DFT results

We ran r²SCAN on an In atom (bonded to 5 O; 3.34 Å from the defect) at an O vacancy holding one H (charge -1; as H on metal; the missing O was bonded to 4 In; nearest metals In at 1.7 Å, In at 1.9 Å, In at 2.2 Å, In at 3.1 Å and In at 3.7 Å) in amorphous 10:1:1 indium-gallium-zinc oxide (remark: such values missed their lab check, which had only other elements; a learned potential made the glass; it may ionize in a larger cell; metals trap two of the electrons, and in HSE06 such forms are almost never as stable as charge +1) and found that its ¹¹⁵In quadrupolar coupling constant C_Q is -213 MHz and its quadrupole asymmetry parameter η is 0.40.
When the reaction Si-OH + H2O → Si-OH + H2O of one molecule with one Si-OH bond in a-SiO2 with OH:Si = 1:6 (Si36O75H6 cell) (for cleavage of one 1.62 Å bond chosen for its low final-state energy, with attack on Si bound to 4 O and the leaving-group O joining 1 H and 1 Si at 116°) is calculated with r2SCAN+rVV10 (remark: the glass is a bond-switching model), the change in zero-point energy on forming the prereaction complex from the gas-phase molecule and the empty glass is 0.16 eV.
When the gas-phase ligand exchange Rh(cod)Cp + AlCl3 → Rh(cod)Cl + AlCpCl2 (cod: 1,5-cyclooctadiene) is calculated with PW6B95-D3(BJ)//ωB97X-D3(BJ) (remark: not checked against measurements), the ΔH of reaction at 298 K is 115.7 kJ/mol.
When the reaction O-H* + NiCp2 → O-Ni(C5H5)* + CpH (first ligand exchange) on α-cristobalite SiO2(101) with 4.9 Q3 silanols (single Si-OH) per nm² (1.63 nm² surface cell) is calculated with r2SCAN+rVV10 (remark: this method missed its lab check on barriers), the transition-state energy relative to the adsorbed state is 1.01 eV, the ETS relative to separated reactants is 0.34 eV, the ΔE‡_rev (adsorbed products) is 0.55 eV and the Ea,overall incl. desorption (largest energy increase from any state to a later one) is 1.29 eV.
When the first transition state in the aqueous cleavage of the Si-Si bond of SiH2(OH)-SiH(SiH3)2 (a cluster model of silicon) by HF2⁻ (3 further explicit waters, etchant at 1 mol/L, associative path; at this point: Si-F forms) is calculated with ωB97M-V/SMD//B3LYP-D4, the Si–Si(leaving group) Wiberg bond index is 0.95, the IAO charge on the central Si atom is 0.90 e, the net atomic charge of the leaving Si from IAO population analysis is -0.01 e and the Wiberg index of the developing Si···F bond is 0.12.
We ran LDA on titanium-doped ZrO2 in the polar Pca2_1 phase, Ti on 6.25% of cation sites ((111) thin film, in-plane biaxial strain -2%, one Zr30Ti2O64 quasirandom supercell, homogeneous ferroelectric switching with the path passing through the tetragonal polymorph) (remark: not checked against measurements) and found that its ferroelectric switching barrier is 33.1 meV per formula unit, its total energy change on polarization reversal with the dopant configuration frozen is -1.2 meV per formula unit and its spontaneous polarisation along c, taken as half the switched charge is 61.2 μC/cm2.
We ran optB88-vdW//rev-vdW-DF2 on N2O* dissociation to NO* and N* on the Ru(0001) surface with 1.9 preadsorbed EtCp ligands per nm² (surface cell area 1.59 nm²) (remark: the same calculation in rev-vdW-DF2 missed its lab check on clean surfaces' barriers) and found that its activation barrier relative to the adsorbed reactant is 0.14 eV, its reverse barrier referenced to the products adsorbed separately is 2.04 eV and its ETS − E(gas-phase reactant) is -1.43 eV.
When Pt interstitial migration in TaSi2 [#180] is calculated with optB86b-vdW on r2SCAN geometries (remark: not checked against measurements), the Em along [100] is 1.70 eV, the 3D migration barrier is 1.93 eV and the formation energy of the highest transition state for Pt migration, referenced to bulk Pt is 4.29 eV.
When the Σ9 (111)/(-1-15)[1-10] asymmetric tilt grain boundary in bcc Nb is calculated with r²SCAN, the smallest distance between two Nb atoms is 2.53 Å.
We ran rev-vdW-DF2 on CH3C(CH3)O on the (111) surface of nickel (remark: this method missed its lab check) and found that its Ead (negative = bound) is -0.79 eV and its E_form (ref. CH4(g), H2O(g), H2(g)) is 2.08 eV.
We ran rev-vdW-DF2 on the CH2NH adsorbate on the Al/Ni-terminated NiAl(110) facet and found that its smallest bond length between C of the adsorbate and Al of the surface is 2.03 Å, its smallest bond length between N of the adsorbate and Al of the surface is 1.92 Å, its smallest bond length between N of the adsorbate and Ni of the surface is 1.99 Å, its C–H bond length in the adsorbate is 1.10 Å, its C–N bond length in the adsorbate is 1.49 Å and its N–H bond length in the adsorbate is 1.02 Å.
We ran HSE06 on interstitial O near the a-Al2O3/a-InGaZn4O7 interface (within amorphous InGaZn4O7 at 0.6 Å from interface 2, bonding changes from 1 In + 1 O + 1 Zn at charge 0 to 1 Al + 2 In + 1 Zn at charge -2) (remark: one site in one model; a metastable level; not converged with the cell's size; this method missed its lab check) and found that its vertical trap level ET − EV(a-InGaZn4O7) for charge -1 → -2 is 3.20 eV, its relaxation energy after the vertical transition from charge -1 to -2 is 1.79 eV and its total mass-weighted displacement, -1/-2 is 3.7 amu^½ Å.
We ran transition-state theory on HSE06-D3(BJ)//r2SCAN+rVV10 on the etch step (*Si)2(*SiH)GeH + HCl(g) → (*Si)(*SiH)GeHCl + *SiH (HCl breaking the Ge-Si back bond) on Si0.5Ge0.5(100)-(2×1), with one H on each dimer atom (reactant-state bonds at one Ge centre: r(Ge–H) = 1.54 Å, r(Ge–Si) = 2.40/2.41/2.44 Å, cell area = 1.22 nm²) (remark: r2SCAN+rVV10 missed its lab check on barriers; a lower path may exist; one random arrangement of the alloy; other bonds change too) and found that its log10(rate/s⁻¹) per free site, from the gas at 1 Torr and 25 °C is -26.2, its log10(rate/s⁻¹) per free site, from the gas at 1 Torr and 250 °C is -13.7, its log10(rate/s⁻¹) per free site, from the gas at 1 Torr and 600 °C is -7.0, its base-10 logarithm of the forward rate constant in s⁻¹ at 25 °C, with the adsorbed state as the initial state is -20.7 and its base-10 logarithm of the forward rate constant in s⁻¹ at 250 °C, with the adsorbed state as the initial state is -6.8.
We ran r2SCAN+rVV10 on single In adatom on freestanding single-layer h-BN with an N-centred tetravacancy (central N and its three neighbours removed) (adsorbed state, 68-atom supercell of the sheet) and found that its ε_HOMO relative to E_vac on the atom's side is -5.89 eV and its lowest unoccupied eigenvalue aligned to the electrostatic vacuum potential on the atom's side is -5.55 eV.
We ran LAK on r2SCAN geometries on an O atom (bonded to 1 In, 1 Ga and 2 Zn; 3.06 Å from the defect) at interstitial H (charge -1; as H on metal; nearest metals Ga at 1.5 Å, Zn at 2.6 Å, Ga at 3.0 Å, Ga at 3.0 Å and Ga at 3.1 Å) in amorphous 1:3:2 indium-gallium-zinc oxide (remark: such values missed their lab check; a learned potential made the glass; usually not the lowest form at this charge; the sign means little, as η is near 1) and found that its ¹⁷O quadrupolar coupling constant C_Q is -2.43 MHz.
We ran HISS on an O vacancy near the interface of m-HfO2(001) on a-SiO2 (d = 3.4 Å from interface 1 into the monoclinic HfO2 layer, site with 3 Hf nearest neighbours) (remark: one site in one model; a metastable level in HSE06; the same calculation in HSE06 missed its lab check) and found that its trap level Et(0/-1) above EV of monoclinic HfO2 is 6.18 eV and its trap level Et(-1/-2) above EV of monoclinic HfO2 is 5.93 eV.